1. amorphous In-Ga oxide (In:Ga = 1:2), In atom (bonded to 6 O; 2.87 Å from the defect) at interstitial H (charge -1; as a hydroxyl; nearest metals Ga at 2.4 Å, Ga at 2.5 Å, Ga at 2.6 Å, Ga at 2.6 Å and In at 2.8 Å): r2SCAN meta-GGA (remark: such values missed their lab check, which had only other elements; a learned potential made the glass; metals trap two of the electrons, and in HSE06 such forms are almost never as stable as charge +1; includes a lasting rearrangement of the glass; the sign means little, as η is near 1) C_Q (e²qQ/h) of ¹¹⁵In -120 MHz, asymmetry parameter η of the electric field gradient tensor 0.95
2. zinc- and titanium-codoped wurtzite AlN, with 8.33% and 8.33% of cation sites occupied, respectively, (0001) film at +2% biaxial strain, one quasi-random Al40Zn4Ti4N48 cell, uniform polarization reversal through the layered hexagonal structure: HSE06 on r2SCAN+rVV10 geometries (remark: not checked against measurements) polarization switching barrier 222.1 meV per formula unit
3. product complex of the vapor-phase ligand redistribution SiCl₃CH₂CH₃ + Zn(C₂H₅)₂ → SiCl₂(CH₂CH₃)₂ + Zn(C₂H₅)Cl, singlet: ωB97X-D3(BJ) distance between the Si and Cl atoms whose bond is broken in the reaction 3.96 Å, silicon-chlorine bond order from Mayer analysis for the bond that the reaction breaks 0.00, distance between the Zn and C atoms whose bond is broken in the reaction 4.37 Å, zinc-carbon bond order from Mayer analysis for the bond that the reaction breaks 0.00, Si–C distance (bond formed in the reaction) 1.84 Å, Mayer bond order of the Si–C bond formed in the reaction 1.17
4. Al₀.₆₇Sc₀.₃₃N in the zinc blende structure with zinc occupying 4.17% of the cation sites and oxygen 4.17% of the anion sites, stress-free, one quasi-random Al30Sc16Zn2N46O2 cell: r2SCAN+rVV10 ECN(N) 3.8, average length of bonds to N 1.950 Å, ECN(O) 3.3, average length of bonds to O 1.973 Å
5. elementary step Ta(CH₃OH)(CH₃O)₃(NH)(ad) → Ta(CH₃O)₃(NH)(ad) + CH₃OH(ad) on ε-TaN(101̄1) terminated by N atoms: optB88-vdW//rev-vdW-DF2 (remark: this method puts whole depositions too far uphill) ΔE_rxn (species adsorbed separately) -0.95 eV
6. the gas-phase protolysis ScBr3 + PH3 → Sc(PH2)Br2 + HBr: CCSD(T)//ωB97X-D3(BJ) (remark: the same calculation in ωB97M-V missed its lab check on transition metals' reaction enthalpies) reaction enthalpy ΔH_r (298 K) 159.5 kJ/mol
7. Ru(Me-amd)2(CO)2 adsorbed on Al-terminated RuAl(100) precovered with 13.6 H per nm², 1.61 nm² cell, Me-amd: N,N'-dimethylacetamidinate: rev-vdW-DF2 longest intra-adsorbate C-C bond length 1.51 Å, longest ruthenium-carbon bond length in the adsorbate 1.98 Å, longest carbon-oxygen bond length in the adsorbate 1.28 Å
8. LaNiO₃/t-PbZr₀.₅Ti₀.₅O₃ (P4mm)/LaNiO₃ (001) junction with LaO-terminated electrodes at zero bias (short circuit), 17 cation planes thick, ending in (Zr,Ti)O2, ordered alloy, cubic perovskite LaNiO3 strained to fit the film, abrupt single-domain model: r2SCAN+rVV10 (remark: this method missed its lab check; the electrode is strained by up to 5.1%; sensitive to spin; carriers spilled into the film in r2SCAN+rVV10, so barriers and fields reflect a pinned band edge, not the interface; includes any change in the interface's bonding) change in electron barrier height on polarisation reversal (pointing away from the electrode minus towards it) 1.93 eV, effective screening length λ_eff 0.130 Å
9. O₃/F-covered GaN(0001), 3 F per 4 top Ga, coverage 0.95 per nm², intact: r2SCAN+rVV10 (remark: the gap nearly closes, so it's sensitive to the cell and method; the slab has an unscreened polarization field; a bond of the surface opens) E_def,surf 1.19 eV, adsorbate strain energy (distortion/interaction analysis) 0.41 eV, adsorbate-surface interaction energy E_int at the adsorbed geometry -2.87 eV, E_ads,nl (nonlocal dispersion part of the adsorption energy) -0.31 eV, change in zero-point vibrational energy on adsorption 0.05 eV, highest-frequency harmonic mode of the adsorbate 1078 1/cm
10. interstitial H near the interface of ZrO2/SiO2 on Si(001), 0.7 Å into the amorphous SiO2 from interface 2, the first interface of SiO2 with ZrO2, bonded to 1 O at charge +1, bonded to 2 Zr at charge -1: HSE06 hybrid DFT (remark: one site in one model; one charge is only metastable; the H stays a proton, with its electrons on the stack's own atoms; its depth differs with its charge; this method missed its lab check; includes rebonding) configuration coordinate displacement ΔQ for the 0/-1 transition 8.3 amu^½ Å
11. amorphous indium gallium oxide with an atomic In:Ga ratio of 1:1, O atom (bonded to 2 In and 1 Ga; to 4 In without the defect; 3.33 Å from the defect) at interstitial H (charge -1; as a hydroxyl; nearest metals Ga at 2.4 Å, In at 2.5 Å, In at 2.6 Å, Ga at 2.6 Å and Ga at 2.8 Å): LAK on r2SCAN geometries (remark: such values missed their lab check; a learned potential made the glass; it may ionize in a larger cell; metals trap two of the electrons, and in HSE06 such forms are almost never as stable as charge +1; includes a lasting rearrangement of the glass) ¹⁷O NMR quadrupolar coupling parameter C_Q 5.50 MHz
12. silicon-rich a-SiN:H ([H] = 13 at.%, cell composition Si₅₂N₅₆H₁₆), reaction Si-H + HBr → Si-Br + H2 of one molecule with one Si-H bond, at one 1.48 Å bond picked as typical, with the attacked Si bonded to 1 H and 3 N, and the leaving H to 1 Si: PBE0-D3(BJ) on r2SCAN+rVV10 geometries (remark: the same calculation in r2SCAN+rVV10 missed its lab check on reaction energies; the glass is a bond-switching model; the molecule splits at another bond first) ΔE_rxn (vs. free molecule + empty glass, by-product removed to the gas phase, negative = favourable) -0.92 eV
13. bare bixbyite In2O3(111), O atom (in HO2; bonded to H and O, and to In of the surface) of reacted H2O2 (split into HO2 (on In) and H (on O)), coverage 0.56 per nm²: r2SCAN on r2SCAN+rVV10 geometries (remark: other products may be lower; less sure, as electrons probably drifted into a level that the hole pulls down) Q_Bader of O (final state, incl. core-hole charge) -0.50 e, increase in the adsorbate's Bader electron population with the core hole (an overestimate of the charge transfer) 0.38
14. near-interface oxygen vacancy in a-ZrO₂/a-SiO₂, 5.7 Å into the amorphous ZrO2 from interface 2, at a site bonded to 3 Zr: r2SCAN meta-GGA (remark: one site in one model; a lower structure may be missing; the same calculation in HSE06 missed its lab check) ε(+2/+1) − E_VBM, a-ZrO₂ 2.76 eV
15. amorphous indium gallium oxide with an atomic In:Ga ratio of 1:5, O atom (bonded to 1 In and 3 Ga; 3.65 Å from the defect) at interstitial H (charge -1; as a hydroxyl; nearest metals Ga at 2.6 Å, In at 2.7 Å, Ga at 2.8 Å, Ga at 2.9 Å and Ga at 3.2 Å): r2SCAN meta-GGA (remark: not checked against measurements; a learned potential made the glass; metals trap two of the electrons, and in HSE06 such forms are almost never as stable as charge +1; includes a lasting rearrangement of the glass; without the cell's charged background, about 0.2 eV higher per unit of positive charge; with the core hole its sign may differ) initial-state oxygen 1s core-electron binding energy minus its mean value in the film without defects 0.23 eV, change in the atom's initial-state O 1s binding energy on introducing the defect 0.43 eV
16. single Ta adatom at an A step (with a square microfacet) of Pt(111): r2SCAN+rVV10 (remark: this method missed its lab check on barriers; the adatom is metastable, as it's lower once it enters or rearranges the surface; the program warned about an electronic state; the slab's magnetism may be an artefact) ledge diffusion barrier, hopping at the foot of the step 1.014 eV, activation energy for hopping down over the step edge, starting at the upper edge 1.367 eV, activation energy for step descent via the exchange mechanism, starting at the upper edge 0.005 eV